Within DFT (r2SCAN), Al4CuCoV in P4/mmm, no. 123 is found to have a magnetization M of 0.28 μB per atom.

Fe2OCl4 in C2/c, no. 15 was studied in r2SCAN+U+rVV10, where its magnetization M equals 0.00 μB per atom.

Within DFT (r2SCAN), Co3YP2 in P6/mmm, no. 191 is found to have a magnetization M of 0.00 μB per atom.

Sc2Ba2O5 in Pbam, no. 55 was studied in DFT (r2SCAN), where its magnetization M equals 0.00 μB per atom.

Within DFT (r2SCAN), CrB2O6 in I-42m, no. 121 is found to have a magnetization M of 0.00 μB per atom.

Ti2Eu2SrO7 in I4/mmm, no. 139 was studied in DFT (PBE), where its magnetization M equals 1.15 μB per atom.

ThBeO3 in R3m, no. 160 was studied in DFT (r2SCAN), where its magnetization M equals 0.00 μB per atom.

Within DFT (PBE), RbCsSe in P4/nmm, no. 129 is found to have a magnetization M of 0.00 μB per atom.

Zn2HgF6 in Pnnm, no. 58 was studied in DFT (r2SCAN), where its magnetization M equals 0.00 μB per atom.

Within r2SCAN+rVV10, Pb4PdCs4Te in C2/m, no. 12 is found to have a magnetization M of 0.00 μB per atom.

CrMgB4 in P6/mmm, no. 191 was studied in DFT (r2SCAN), where its magnetization M equals 0.00 μB per atom.

Within DFT (PBE), Al4IrLaSi2 in P4/mmm, no. 123 is found to have a magnetization M of 0.00 μB per atom.

Hf5C4S in P63/mmc, no. 194 was studied in DFT (PBE), where its magnetization M equals 0.00 μB per atom.

Within DFT (r2SCAN), NiMoAs2 in P63/mmc, no. 194 is found to have a magnetization M of 0.00 μB per atom.

Co2Cs2O5 in C2/c, no. 15 was studied in r2SCAN+U, where its magnetization M equals 0.00 μB per atom.

RaThF6 in R-3m was studied in r2SCAN+rVV10, where its magnetization M equals 0.00 μB per atom.

Within r2SCAN+rVV10, NdLiSe2 in I41/amd, no. 141 (remark: 4f moments left out) is found to have a magnetization M of 0.00 μB per atom.

MnP-type RhSb was studied in DFT (r2SCAN), where its magnetization M equals 0.00 μB per atom.

Cu3Os2Ti3 in P4/mmm, no. 123 was studied in DFT (PBE), where its magnetization M equals 0.00 μB per atom.

Within r2SCAN+U+rVV10, MoTl3Cl5 in C2, no. 5 is found to have a magnetization M of 0.00 μB per atom.

Ba2NiCoO5 in I41md was studied in DFT (r2SCAN), where its magnetization M equals 0.00 μB per atom.

NbTiSi in P-62m, no. 189 was studied in DFT (r2SCAN), where its magnetization M equals 0.00 μB per atom.

sodium borohydride (NaBH4) in P-43m, no. 215 was studied in DFT (PBE), where its magnetization M equals 0.00 μB per atom.

Within r2SCAN+U, Mn2Na7Cl8F3 in Pmm2, no. 25 is found to have a magnetization M of 0.00 μB per atom.

Mg5Ir2O11B2 in C2/m, no. 12 was studied in DFT (r2SCAN), where its magnetization M equals 0.00 μB per atom.

SnFeBa2O6 in I4mm, no. 107 was studied in DFT (r2SCAN), where its magnetization M equals 0.40 μB per atom.

Cu5Ca4O10 in C2/m, no. 12 was studied in DFT (r2SCAN) (remark: the magnetic order is undecided), where its magnetization M equals 0.05 μB per atom.

Within DFT (PBE), CoScC2 in P4/nmm, no. 129 is found to have a magnetization M of 0.00 μB per atom.

Within DFT (r2SCAN), Ca2Co2Si in C2/c is found to have a magnetization M of 0.00 μB per atom.

NbBaO3Br in I4mm, no. 107 was studied in r2SCAN+rVV10, where its magnetization M equals 0.00 μB per atom.

Within DFT (PBEsol), VTi2H7 in Cmcm, no. 63 is found to have a magnetization M of 0.00 μB per atom.

Within DFT (r2SCAN), In4Sr in C2/m, no. 12 is found to have a magnetization M of 0.00 μB per atom.